| formula | case | method | remark | result |
|---|---|---|---|---|
| aqueous-phase complex formation equilibrium [Fe(H$_2$O)$_6$]³⁺ + C$_2$F$_3$O$_2$⁻ ⇄ [Fe(C$_2$F$_3$O$_2$)(H$_2$O)$_5$]²⁺ + H$_2$O | ligand, in any protonation state: trifluoroacetate | ωB97M-V/SMD//B3LYP-D4 with no outer waters | this method missed its lab check; the method's mean absolute error on like measurements is 8.1 log units | binding constant expressed as log10 K at 25 °C 7.2; Δ$_r$G° at 25 °C -41.3 kJ/mol |
| reaction [Cu(H$_2$O)$_6$]²⁺ + C$_2$O$_4$²⁻ ⇌ [Cu(C$_2$O$_4$)(H$_2$O)$_4$] + 2 H$_2$O in aqueous solution | ligand, in any protonation state: oxalate | PBE0-D3(BJ)/SMD//B3LYP-D4 with no outer waters | the same calculation in ωB97M-V/SMD missed its lab check; the method's mean absolute error on like measurements is 8.8 log units | binding constant expressed as log10 K at 25 °C 18.7 |
| the aqueous equilibrium [Co(H2O)6]²⁺ + C6H5O7³⁻ ⇌ [Co(C6H5O7)(H2O)3]⁻ + 3 H2O | ligand, in any protonation state: citrate | LC-ωPBE-D3(BJ)/SMD//B3LYP-D4 with no outer waters | the same calculation in ωB97M-V/SMD missed its lab check; the method's mean absolute error on like measurements is 8.8 log units | binding constant expressed as log10 K at 25 °C 22.4 |
| the aqueous equilibrium [Co(H2O)6]²⁺ + CHN4⁻ ⇌ [Co(CHN4)(H2O)5]⁺ + H2O | ligand, in any protonation state: tetrazolate | PBE0-D3(BJ)/SMD//B3LYP-D4 with 12 explicit outer waters | the same calculation in ωB97M-V/SMD missed its lab check; the method's mean absolute error on like measurements is 2.2 log units | binding constant expressed as log10 K at 25 °C 4.8 |
| the aqueous equilibrium [Ce(SO4)(H2O)7]⁺ + SO4²⁻ ⇌ [Ce(SO4)2(H2O)6]⁻ + H2O | ligand, in any protonation state: sulfate | PBE0-D3(BJ)/SMD//B3LYP-D4 with 12 explicit outer waters | the same calculation in ωB97M-V/SMD missed its lab check; the method's mean absolute error on like measurements is 2.2 log units | binding constant expressed as log10 K at 25 °C 4.3 |
| aqueous equilibrium [Co(H2O)6]²⁺ + P2O7⁴⁻ ⇌ [Co(P2O7)(H2O)4]²⁻ + 2 H2O | ligand, in any protonation state: pyrophosphate | ωB97M-V/SMD//B3LYP-D4 with no outer waters | this method missed its lab check; the method's mean absolute error on like measurements is 8.1 log units | binding constant expressed as log10 K at 25 °C 27.2; Δ$_r$G° at 25 °C -155.1 kJ/mol |
| reaction [In(H$_2$O)$_6$]³⁺ + C$_3$H$_5$NO$_2$S²⁻ ⇌ [In(C$_3$H$_5$NO$_2$S)(H$_2$O)$_4$]⁺ + 2 H$_2$O in aqueous solution | ligand, in any protonation state: L-cysteinate | PBE0-D3(BJ)/SMD//B3LYP-D4 with 12 explicit outer waters | the same calculation in ωB97M-V/SMD missed its lab check; the method's mean absolute error on like measurements is 2.2 log units | binding constant expressed as log10 K at 25 °C 20.4 |
| aqueous-phase substitution reaction [Cu(H$_2$O)$_4$]⁺ + C$_3$H$_4$N$_2$ → [Cu(C$_3$H$_4$N$_2$)(H$_2$O)$_3$]⁺ + H$_2$O | ligand, in any protonation state: pyrazole | r²SCAN-D4/SMD//B3LYP-D4 with 12 explicit outer waters | the same calculation in ωB97M-V/SMD missed its lab check; the method's mean absolute error on like measurements is 1.9 log units | binding constant expressed as log10 K at 25 °C 8.8 |
| the aqueous equilibrium [SbF3(H2O)2] + F⁻ ⇌ [SbF4(H2O)]⁻ + H2O | - | LC-ωPBE-D3(BJ)/SMD//B3LYP-D4 with no outer waters | the same calculation in ωB97M-V/SMD missed its lab check; the method's mean absolute error on like measurements is 8.8 log units | binding constant expressed as log10 K at 25 °C 12.9 |
| the aqueous equilibrium [Rh(H2O)6]³⁺ + Cl⁻ ⇌ [RhCl(H2O)5]²⁺ + H2O | - | r²SCAN-D4/SMD//B3LYP-D4 with no outer waters | the same calculation in ωB97M-V/SMD missed its lab check; the method's mean absolute error on like measurements is 8.8 log units | binding constant expressed as log10 K at 25 °C 17.7 |